DFT results

We ran DFT (r2SCAN) on ReRuOs (Ama2) and found that its average volume per atom is 14.0 Å^3/atom.
We ran DFT (r2SCAN) on Zn2Sc2O5 (R3m) and found that its average volume per atom is 12.2 Å^3/atom.